With RPBE, we obtain for Cu diffusing along the Σ11 (332)[11̄0] STGB of fcc Al (remark: the same calculation in r2SCAN missed its lab check) an activation enthalpy of diffusion in the [11̄0] direction, including any defect formation enthalpy of 0.52 eV and an activation enthalpy of diffusion in the [113̄] direction, including any defect formation enthalpy of 1.21 eV.

Calculations on Au diffusion in bulk Ir with DFT (r2SCAN) (remark: this method missed its lab check) yield an overall diffusion activation energy (migration plus any defect formation) of 3.96 eV.

With DFT (r2SCAN), we obtain for S migration along the N-terminated Rh(111)/TiN(111) coincidence interface (matched at 16:13 surface cells, rotated by 13.9°, TiN strained by -0.4% and -0.4%) (remark: this method missed its lab check; an idealized interface) an activation enthalpy of diffusion in the [1̄01] direction, including any defect formation enthalpy of 1.43 eV, an activation enthalpy of diffusion in the [12̄1] direction, including any defect formation enthalpy of 1.43 eV, an activation energy in the easiest direction minus the bulk value of -0.74 eV and a difference between grain-boundary and bulk activation energies plus segregation energy (lowest-barrier direction) of -2.04 eV.

Calculations on Si diffusion along the Σ11 (332)[1-10] symmetric tilt grain boundary in bcc Mo with RPBE (remark: the same calculation in r2SCAN missed its lab check) yield an activation enthalpy of diffusion in the [11̄0] direction, including any defect formation enthalpy of 2.87 eV, an activation enthalpy of diffusion in the [113̄] direction, including any defect formation enthalpy of 2.38 eV, an activation energy in the easiest direction minus the bulk value of -1.41 eV and a difference between grain-boundary and bulk activation energies plus segregation energy (lowest-barrier direction) of -1.98 eV.

With RPBE, we obtain for Sb grain-boundary diffusion in fcc Rh along the Σ5 (310)[001] symmetric tilt boundary (remark: the same calculation in r2SCAN missed its lab check) an activation enthalpy of diffusion in the [13̄0] direction, including any defect formation enthalpy of 1.57 eV.

Calculations on Si grain-boundary diffusion in the (101̄2)[12̄10] symmetric tilt GB of HCP Ru with RPBE (remark: the same calculation in r2SCAN missed its lab check) yield an activation enthalpy of diffusion in the [12̄10] direction, including any defect formation enthalpy of 3.19 eV and an activation enthalpy of diffusion in the [101̄1̄] direction, including any defect formation enthalpy of 3.71 eV.

With RPBE, we obtain for rhenium diffusion along the CSL heterointerface of Mo(110) and β-phase Si₃N₄(0001) (matched at 15:2 surface cells, rotated by 19.5°, Si3N4 strained by 3.6% and 1.5%) (remark: the same calculation in r2SCAN missed its lab check; an idealized interface) an activation enthalpy of diffusion in the [1̄11] direction, including any defect formation enthalpy of 3.68 eV, an activation enthalpy of diffusion in the [11̄2] direction, including any defect formation enthalpy of 3.68 eV, an activation energy in the easiest direction minus the bulk value of -0.37 eV and a difference between grain-boundary and bulk activation energies plus segregation energy (lowest-barrier direction) of -0.80 eV.

With DFT (PBEsol), we obtain for niobium diffusion along the CSL heterointerface of Cu(111) and β-phase Si₃N₄(0001) (matched at 9:1 surface cells, rotated by 0°, Si3N4 strained by -0.3% and -0.3%) (remark: the same calculation in r2SCAN missed its lab check; an idealized interface) an activation enthalpy of diffusion in the [1̄01] direction, including any defect formation enthalpy of 1.82 eV and an activation enthalpy of diffusion in the [12̄1] direction, including any defect formation enthalpy of 1.82 eV.